When PbSnTe2 (R3m, #160) is calculated with r²SCAN+rVV10, the percent change of axes for 1 percent of volume (a) is 0.25 and the percent change of axes for 1 percent of volume (c) is 0.51.